DFT results

monoclinic BaSrTiTe4 (P2_1/m) was studied in HSE, where its calculated density equals 4.987 g/cc, its mean distance to the closest neighbouring atom equals 2.824 Å, its lattice constant a equals 7.596 Å, its lattice parameter b equals 7.592 Å, its c-axis lattice parameter equals 9.503 Å and its lattice parameter β (conventional cell) equals 107.9 deg.

RbScTe2 (R3m) was studied in r²SCAN, where its ε_s equals 13.8.

Rb2CAs2 (C2/m) was studied in HSE, where its calculated band-gap energy equals 1.99 eV.

monoclinic KHS (P2_1/m) was studied in HSE12 (remark: without LO-TO splitting), where its top zone-centre optical mode equals 2700 cm-1.

Within PET-OMat-S (machine-learned potential), Ca2YLuCo4Ge4 (C2/m) is found to have a Debye temperature from elastic constants of 260.0 K.

orthorhombic NiCoAl (Cmcm) was studied in PET-OMat-S (machine-learned potential) (remark: without LO-TO splitting), where its top zone-centre optical mode equals 351 cm-1.

Sb4Se4Br3Cl (Cm) was studied in rVV10, where its B_0 equals 27 GPa.

Within rVV10, chalcopyrite CuAlSe2 is found to have a formation energy of -0.62 eV/atom.